First-principles data

We ran scalar-relativistic r²SCAN on a single gas-phase pair of neutral Cl and Fe atoms (screened-to-unscreened ratio of the internuclear potential, for the lowest state found) (remark: not checked against measurements) and found that its screening function at r = 1.8 Å is -0.000836.
We ran scalar-relativistic r²SCAN on a single gas-phase pair of neutral Cl and Cd atoms (screened-to-unscreened ratio of the internuclear potential, for the lowest state found) (remark: not checked against measurements) and found that its screening function at r = 0.25 Å is 0.184, its screening function at r = 0.3 Å is 0.147, its screening function at r = 0.35 Å is 0.118, its screening function at r = 0.4 Å is 0.0943, its screening function at r = 0.5 Å is 0.0630 and its screening function at r = 0.6 Å is 0.0443.